First-principles data

* Rb2WClBr5 (I4mm): LAK calculated E_gap 0.00 eV
* La₆AlBi (P4/mmm), aluminum-site indium (In_{Al}), 1 in every 4 substituted: optB86b-vdW N(E) within ~0.4 eV of EF 1.268 states/eV per atom
* CuSe2Br (P21/c), Cl substituting for Se (site 1 of 2), 1 in 16: rVV10 total magnetic moment per cell 1 μ_B, maximum spin magnetic moment on a single atom 0.199 μ_B
* CaPd₇ (Fm3̄m), neutral palladium vacancy (V_{Pd}) (next to 12 Pd), 32-atom host supercell, Pd-rich regime: HSE (remark: doubtful: it includes the strain energy of another functional's geometry) E_f 2.03 eV
* CrIrCo2 (Cmcm), (110) surface, 8.8 Å film: GGA-PBEsol (remark: doubtful) E_surf 3.16 J/m^2
* ordered Mg₀.₅Zn₀.₅Ag (Fm3̄m), (110) surface, 4.5 Å thick film: MACE-MPA-0 (machine-learned potential) E_surf 0.72 J/m^2
* Ga₆Al₂P₃As₅ (Pm), neutral antisite phosphorus on the arsenic sublattice (P_{As}) (site 2 of 5), calculated in a cell of 32 atoms: DD-RSH-CAM calculated widest band gap in the vicinity of the Fermi level 1.942 eV, calculated energy gap between occupied and unoccupied states 1.942 eV
* Ba₂SnBi₂ (Immm), (010) surface, 11.1 Å thick film: r²SCAN E_surf 0.39 J/m^2